Calculated properties

Cl-doped amorphous In-Zn-O (one Cl_O, In:Zn = 2:1) by DD-PBE0 (remark: a learned potential made the glass; not checked against measurements; the sites that gave a value needn't be typical; some of the neutral vacancies are shallow in r2SCAN, and may ionise in a larger cell) → standard deviation over sites of the Fermi level, counted upwards from the conduction band minimum, at which the ion takes two electrons and parts into a neutral O vacancy and a distant ion (charge +1) 0.16 eV
Cl on O's site in amorphous Ga-Zn oxide (Ga:Zn = 2:1) by HISS (remark: a learned potential made the glass; not checked against measurements) → standard deviation over sites of the Fermi level, counted upwards from the conduction band minimum, at which the ion takes two electrons and parts into a neutral O vacancy and a distant ion (charge +1) 0.39 eV